DFT results

O vacancy in low-density a-InGaZnO4 (density 5.24 g/cm³), N = 168 atoms, sample 5; r²SCAN + transition-state theory (remark: a learned potential made the glass; not checked against measurements; corrected for the glass's own relaxation); log10 of the defect's diffusivity in cm²/s (at 100 °C, Fermi level at the conduction band minimum, with trapping at charge 0) -27.1; log10 of the defect's diffusivity in cm²/s (at 200 °C, Fermi level at the conduction band minimum, with trapping at charge 0) -21.3; log10 of the defect's diffusivity in cm²/s (at 300 °C, Fermi level at the conduction band minimum, with trapping at charge 0) -17.5; log10 of the defect's diffusivity in cm²/s (at 400 °C, Fermi level at the conduction band minimum, with trapping at charge 0) -14.9